Calculated properties

formula  symmetry  system  functional  remark  result
Sr2FeRuO6(110) slab  P1, triclinic  -  r2SCAN meta-GGA  may be polar  surface energy 1.36 J/m2
Sc2Se3  P-31m, trigonal  -  r2SCAN+rVV10  -  volume 24.0 Å³/atom
BaScF  I4/mmm, tetragonal  -  r2SCAN meta-GGA  -  volume 30.7 Å³/atom
Al3C2N  P3m1  -  r2SCAN meta-GGA  -  formation energy -0.58 eV/atom
Ti7WN8  Fm-3m, cubic  -  PBEsol+DMFT at 600 K with a fixed double counting, paramagnetic  -  paramagnet's gap by DMFT 0.0 eV; mass enhancement by DMFT 1.17; electronic heat capacity coefficient γ by DMFT, per formula unit 20.8 mJ/(mol K²); largest instantaneous local moment along one axis by DMFT 1.46 μB; paramagnet's largest lasting local moment along one axis by DMFT 0.10 μB
ordered In0.2Al0.8As  C2, monoclinic  -  r2SCAN+rVV10  -  formation energy -0.56 eV/atom
Mg3V7Si5O20  C2/m  (001) surface  r2SCAN+U  -  surface energy 1.87 J/m2
CoTi2WN5  P3m1  -  r2SCAN meta-GGA  -  formation energy -0.78 eV/atom